Computed values

When a near-interface arsenic vacancy in the HfO2/In-terminated InAs(001) stack (InAs side of interface 1 (upper cation-terminated (001) face, against HfO2), 1.9 Å deep, coordinated by 4 In) is calculated with r2SCAN meta-GGA (remark: one site in one model; one charge is only metastable; the same calculation in HSE06 missed its lab check), the (+3/+2) charge transition level above the VBM of InAs is 0.05 eV.